Simulation summary

## amorphous InGaZnO4 of low density (5.24 g/cm³), Ga atom (bonded to 4 O; 2.77 Å from the defect) at an O vacancy holding one H (charge -1; as H on metal; the missing O was bonded to 2 Ga and 1 Zn; nearest metals Ga at 1.8 Å, Zn at 2.0 Å, Ga at 2.8 Å, Zn at 3.1 Å and Zn at 3.6 Å)
r2SCAN results
remark: not checked against measurements; a learned potential made the glass; it may ionize in a larger cell; metals trap two of the electrons, and in HSE06 such forms are almost never as stable as charge +1; without the cell's charged background, about 0.2 eV higher per unit of positive charge; with the core hole its sign may differ
initial-state Ga 1s core-level shift (CLS) from the mean Ga binding energy in the defect-free film: 0.28 eV
ΔE$_{B}$(Ga 1s, initial state) with respect to the same site in the defect-free cell: 0.26 eV

## tetragonal (P42/nmc) Hf0.5Zr0.5O2 with Ba on 3.12% of the cation sites and compensating vacancies on 1.56% of the O sites, clamped to the polar phase's (001) plane at -3% biaxial strain, in its own lowest orientation, one quasi-random Zr16Hf15BaO63 cell
PBEsol results
remark: not checked against measurements; the tetragonal cell is distorted, and is tetragonal only on average
mean optical dielectric constant: 5.31

## monoclinic hafnium dioxide, vacancy–vacancy defect pair ($\mathrm{V_{O}}$–$\mathrm{V_{O}}$), charge +1, spin 1/2, on the O site with 4 Hf at a mean 2.20 Å and the O site with 3 Hf at a mean 2.08 Å, about C1 symmetry, nucleus: O with 4 Hf at 2.16 to 2.27 Å, 6.05 Å from the atom with the most spin
HSE06 results
¹⁷O isotropic hyperfine coupling constant: -8.79 MHz
b(¹⁷O) in A∥ = a + 2b: -1.21 MHz
eQV_zz/h at the ¹⁷O nucleus: -0.97 MHz
asymmetry parameter of the electric-field-gradient (EFG) tensor: 0.50
Voronoi atomic spin population ρ: 0.007 electrons
s-projected spin magnetization within the atom's PAW sphere: 0.001 electrons

## amorphous Al$_{2}$O$_{3}$ with 7.2×10¹⁴ OH/cm², HfCl4 adsorbed on a full inhibitor layer of acetic acid (bound by AcOH + OH* → C2H3O2* + H2O; 5.4 per nm²), less one molecule per cell,, 1.11 nm² periodic slab model
r2SCAN+rVV10 results
remark: one patch of a glass that a learned potential made; the reference layer relaxed to a lower form; the slab has a lower form
nearest-neighbor distance from the molecule's Cl to surface H: 2.18 Å
closest approach of the molecule's Hf to any inhibitor O atom: 2.12 Å
Hf height of the precursor above the pristine layer's top heavy atom: -0.4 Å
net Bader charge of the adsorbed molecule: -0.11 e

## S at the asymmetric 70° grain boundary (10 -6 -4 1)/(8 -6 -2 -9) in hcp Ru, lowest arrangement found, 1.99 solute atoms per nm²
PBEsol + Landauer transport results
remark: the same calculation in r2SCAN missed its lab check on pure metals' clean boundaries; the solute changed the boundary's structure
added area-specific resistance vs. the undoped boundary: 0.030 fΩ m²
ASR (area-specific resistance): 0.793 fΩ m²
⟨R⟩ for electrons impinging from the (10 -6 -4 1) grain: 52.6 %
⟨R⟩ for electrons impinging from the (8 -6 -2 -9) grain: 58.3 %
Landauer conductance per unit cross-sectional area: 0.6995 ×10¹⁵ S/m²

## NCCN(ads) → 2 CN(ads) on Mo(110)
RPBE//rev-vdW-DF2 results
barrier height from the adsorbed reactant to the transition state: 0.42 eV

## rearranged form of amorphous SiO2 with OH, then modified (added HF: 0.7 per nm²), recoil ejection of F from the surface, fluorine at a depth of 1.47 Å from the slab's highest atom, attached through 1 F–Si bond, recoiling perpendicularly outward, 0 K, 1.45 nm² cell
r2SCAN molecular dynamics results
remark: not checked against measurements; a learned potential made the glass; from the kinematics of one elastic head-on hit from behind, so not a sputtering threshold
minimum He projectile energy E$_{min}$ for the threshold recoil: 15.1 eV
minimum Ne projectile energy E$_{min}$ for the threshold recoil: 8.72 eV
minimum Ar projectile energy E$_{min}$ for the threshold recoil: 9.97 eV
minimum Kr projectile energy E$_{min}$ for the threshold recoil: 14.5 eV
minimum Xe projectile energy E$_{min}$ for the threshold recoil: 19.7 eV
threshold incident electron energy E$_{th}$ for knock-on ejection: 70.5 keV

## SiI(CH$_{3}$)$_{2}$(ads) → Si(CH$_{3}$)$_{2}$(ads) + I(ads) on the Cu(111) surface
harmonic transition-state theory on rev-vdW-DF2 results
remark: this method missed its lab check on barriers; an adsorbate has partly split
log10 of the forward rate constant in s⁻¹ at 200 °C: 12.7
log10 of the forward rate constant in s⁻¹ at 300 °C: 12.7
log10 of the forward rate constant in s⁻¹ at 400 °C: 12.7

## dicobalt hexacarbonyl tert-butylacetylene adsorbed on Si(110), with one H on each top Si atom, adsorbed as the whole molecule, 0.60 per square nanometre
HSE06-D3//r2SCAN+rVV10 results
remark: not checked against measurements
adsorption energy, negative when adsorption is favourable: -0.81 eV

## the reaction cyclo[CH(SiH2)CHCHCHCH]* → cyclo[CH(SiH)CHCHCHCH]* + H* on Co/Si-terminated CoSi(100)
RPBE//rev-vdW-DF2 results
remark: not checked against measurements
ΔE$_{rxn}$ (species adsorbed separately): 0.32 eV

## dissociative electron attachment to gas-phase Mg(SiH$_{3}$)$_{2}$ producing Mg(SiH$_{3}$)⁻ and SiH$_{3}$
PBE0-D3(BJ)//ωB97X-D3(BJ) results
remark: not checked against measurements
0 K thermochemical limit for the reaction: 1.21 eV

## second intermediate in the aqueous cleavage of the Si-N bond of SiF3-NHSiH3 (a cluster model of silicon nitride) by acetic acid, 3 further explicit waters, etchant at 1 mol/L, associative path; at this point: adduct
ωB97M-V/SMD//B3LYP-D4 results
Si-N Wiberg bond order (bond to the leaving group): 0.70
intrinsic atomic orbital (IAO) charge on the Si center: 1.96 e
IAO partial charge of the leaving nitrogen atom: -1.17 e
Wiberg bond index (WBI) for the new Si-O bond: 0.67